We ran GGA-PBEsol on AgSn (P2/m, no. 10) and found that its density is 8.987 g/cm3, its mean nearest-neighbour (NN) spacing is 2.989 Å, its a-axis lattice constant is 5.152 Å, its lattice parameter b is 3.217 Å, its unit-cell parameter c is 7.943 Å and its lattice angle β of the conventional cell is 107.4 °.

We ran WC on VB2 (R-3m) (+0.8% uniaxial strain along [0001]) and found that its DOS within ~0.2 eV of EF is 0.204 states/eV per atom.

When Mg3ScGaO6 (R3m, no. 160) is calculated with GGA-PBEsol (remark: without LO-TO splitting), the highest optical phonon frequency at Γ is 684 cm-1.

When Ge2CN4 (Aea2, no. 41) is calculated with AM05, the theoretical Eg (direct) is 3.904 eV.